With ωB97M(2)//PBE0-D3(BJ), we obtain for the gas-phase reaction [BH2(OEt)]2 → 2 BH2(OEt) (remark: not checked against measurements) a heat of dissociation at 298 K of 48.5 kJ mol⁻¹.
Calculations on the gas-phase reaction [GaCl2(NEtMe)]2 → 2 GaCl2(NEtMe) with ωB97M(2)//PBE0-D3(BJ) (remark: not checked against measurements) yield a heat of dissociation at 298 K of 247.5 kJ mol⁻¹.
Calculations on the gas-phase reaction [Be(NH2)2]2 → 2 Be(NH2)2 with CCSD(T)//PBE0-D3(BJ) (remark: not checked against measurements) yield a heat of dissociation at 298 K of 205.4 kJ mol⁻¹.
Calculations on the gas-phase reaction [AlEtCl2]2 → 2 AlEtCl2 with CCSD(T)//PBE0-D3(BJ) yield a heat of dissociation at 298 K of 129.8 kJ mol⁻¹.
Calculations on the gas-phase reaction [GaCl2(SH)]2 → 2 GaCl2(SH) with CCSD(T)//PBE0-D3(BJ) (remark: not checked against measurements) yield a heat of dissociation at 298 K of 121.5 kJ mol⁻¹.
Calculations on the gas-phase reaction Al2(CH3)6 → 2 Al(CH3)3 with r²SCAN+rVV10//PBE0-D3(BJ) (remark: not checked against measurements) yield a 298 K dissociation enthalpy of 100.4 kJ mol⁻¹.
Calculations on the gas-phase reaction [InMe2(SMe)]2 → 2 InMe2(SMe) with CCSD(T)//PBE0-D3(BJ) (remark: not checked against measurements) yield a heat of dissociation at 298 K of 160.6 kJ mol⁻¹.
With r²SCAN-D4//PBE0-D3(BJ), we obtain for the gas-phase reaction [GaMe2(NH2)]2 → 2 GaMe2(NH2) (remark: not checked against measurements) a heat of dissociation at 298 K of 187.7 kJ mol⁻¹.
Calculations on the gas-phase reaction [AlH2(OH)]2 → 2 AlH2(OH) with ωB97M(2)//PBE0-D3(BJ) (remark: not checked against measurements) yield a heat of dissociation at 298 K of 228.0 kJ mol⁻¹.
Calculations on the gas-phase reaction [BCl2(SH)]2 → 2 BCl2(SH) with PBE0-D3(BJ) (remark: not checked against measurements) yield a heat of dissociation at 298 K of 14.8 kJ mol⁻¹ and a ΔrS(298 K, 1 bar) of 203 J/(mol K).
Calculations on the gas-phase reaction [AlH2(OMe)]2 → 2 AlH2(OMe) with ωB97M-V//PBE0-D3(BJ) (remark: not checked against measurements) yield a heat of dissociation at 298 K of 243.3 kJ mol⁻¹, a ΔG (298 K, 1 bar) of 186 kJ mol⁻¹, a ΔG (500 K, 1 bar) of 145 kJ mol⁻¹ and a ΔG (700 K, 1 bar) of 106 kJ mol⁻¹.
With r²SCAN+rVV10//PBE0-D3(BJ), we obtain for the gas-phase reaction Ta2(CH3O)10 → 2 Ta(CH3O)5 (remark: not checked against measurements) a 298 K dissociation enthalpy of 157.1 kJ mol⁻¹.
With CCSD(T)//PBE0-D3(BJ), we obtain for the gas-phase reaction [PbEt2]2 → 2 PbEt2 (remark: not checked against measurements) a heat of dissociation at 298 K of 43.1 kJ mol⁻¹.
With r²SCAN-D4//PBE0-D3(BJ), we obtain for the gas-phase reaction [AlH2I]2 → 2 AlH2I (remark: not checked against measurements) a heat of dissociation at 298 K of 133.7 kJ mol⁻¹.
Calculations on the gas-phase reaction [YMe3]2 → 2 YMe3 with ωB97M(2)//PBE0-D3(BJ) (remark: not checked against measurements) yield a heat of dissociation at 298 K of 230.7 kJ mol⁻¹.
With r²SCAN-D4//PBE0-D3(BJ), we obtain for the gas-phase reaction [Ag(OH)]2 → 2 Ag(OH) (remark: not checked against measurements) a heat of dissociation at 298 K of 170.7 kJ mol⁻¹.
With ωB97M-V//PBE0-D3(BJ), we obtain for the gas-phase reaction [Al(vinyl)Cl2]2 → 2 Al(vinyl)Cl2 (remark: not checked against measurements) a heat of dissociation at 298 K of 120.5 kJ mol⁻¹, a ΔG (298 K, 1 bar) of 64 kJ mol⁻¹, a ΔG (500 K, 1 bar) of 24 kJ mol⁻¹ and a ΔG (700 K, 1 bar) of -16 kJ mol⁻¹.
With PBE0-D3(BJ), we obtain for the gas-phase reaction [InH2Br]2 → 2 InH2Br (remark: not checked against measurements) a heat of dissociation at 298 K of 119.9 kJ mol⁻¹ and a ΔrS(298 K, 1 bar) of 157 J/(mol K).
Calculations on the gas-phase reaction [LiCl]2 → 2 LiCl with CCSD(T)//PBE0-D3(BJ) yield a heat of dissociation at 298 K of 211.4 kJ mol⁻¹.
Calculations on the gas-phase reaction [InBr]2 → 2 InBr with r²SCAN-D4//PBE0-D3(BJ) yield a heat of dissociation at 298 K of 86.7 kJ mol⁻¹.
With ωB97M-V//PBE0-D3(BJ), we obtain for the gas-phase reaction [ZnH(SH)]2 → 2 ZnH(SH) (remark: not checked against measurements) a heat of dissociation at 298 K of 83.5 kJ mol⁻¹, a ΔG (298 K, 1 bar) of 35 kJ mol⁻¹, a ΔG (500 K, 1 bar) of 2 kJ mol⁻¹ and a ΔG (700 K, 1 bar) of -30 kJ mol⁻¹.
With PBE0-D3(BJ), we obtain for the gas-phase reaction [Al(OMe)3]2 → 2 Al(OMe)3 (remark: not checked against measurements) a heat of dissociation at 298 K of 264.0 kJ mol⁻¹ and a ΔrS(298 K, 1 bar) of 191 J/(mol K).
Calculations on the gas-phase reaction [GaFCl2]2 → 2 GaFCl2 with r²SCAN-D4//PBE0-D3(BJ) yield a heat of dissociation at 298 K of 161.8 kJ mol⁻¹.
With PBE0-D3(BJ), we obtain for the gas-phase reaction [HfBr4]2 → 2 HfBr4 (remark: not checked against measurements) a heat of dissociation at 298 K of 28.0 kJ mol⁻¹ and a ΔrS(298 K, 1 bar) of 152 J/(mol K).
Calculations on the gas-phase reaction [Sc(vinyl)3]2 → 2 Sc(vinyl)3 with ωB97M-V//PBE0-D3(BJ) (remark: not checked against measurements) yield a heat of dissociation at 298 K of 168.3 kJ mol⁻¹, a ΔG (298 K, 1 bar) of 102 kJ mol⁻¹, a ΔG (500 K, 1 bar) of 58 kJ mol⁻¹ and a ΔG (700 K, 1 bar) of 17 kJ mol⁻¹.
Calculations on the gas-phase reaction [Ge(OH)2]2 → 2 Ge(OH)2 with PBE0-D3(BJ) (remark: not checked against measurements) yield a heat of dissociation at 298 K of 91.8 kJ mol⁻¹ and a ΔrS(298 K, 1 bar) of 175 J/(mol K).
Calculations on the gas-phase reaction [Pb(OiPr)2]2 → 2 Pb(OiPr)2 with PBE0-D3(BJ) (remark: not checked against measurements) yield a heat of dissociation at 298 K of 175.1 kJ mol⁻¹ and a ΔrS(298 K, 1 bar) of 232 J/(mol K).
Calculations on the gas-phase reaction [Ta(NH2)5]2 → 2 Ta(NH2)5 with ωB97M(2)//PBE0-D3(BJ) (remark: not checked against measurements) yield a heat of dissociation at 298 K of 146.7 kJ mol⁻¹.
With CCSD(T)//PBE0-D3(BJ), we obtain for the gas-phase reaction [InMe2(vinyl)]2 → 2 InMe2(vinyl) (remark: not checked against measurements) a heat of dissociation at 298 K of 86.0 kJ mol⁻¹.
Calculations on the gas-phase reaction [Mg(SH)2]2 → 2 Mg(SH)2 with r²SCAN-D4//PBE0-D3(BJ) (remark: not checked against measurements) yield a heat of dissociation at 298 K of 184.6 kJ mol⁻¹.
Calculations on the gas-phase reaction [ZnH2]2 → 2 ZnH2 with ωB97M(2)//PBE0-D3(BJ) (remark: not checked against measurements) yield a heat of dissociation at 298 K of 52.2 kJ mol⁻¹.
With r²SCAN-D4//PBE0-D3(BJ), we obtain for the gas-phase reaction [Zr(NH2)4]2 → 2 Zr(NH2)4 (remark: not checked against measurements) a heat of dissociation at 298 K of 147.5 kJ mol⁻¹.